Calculated properties

Fr2NbSeI3Cl2 (space group No. 8) by DFT (PBEsol) (remark: doubtful) => mean electronic dielectric constant ε∞ 5.080, static refractive index n(0) averaged over directions 2.254
orthorhombic BaSi2 (space group Pnma), +1.6% biaxial strain in the (010) plane, other dimensions held by DFT (PBEsol) (remark: doubtful) => mean electronic dielectric constant ε∞ 13.18, static refractive index n(0) averaged over directions 3.631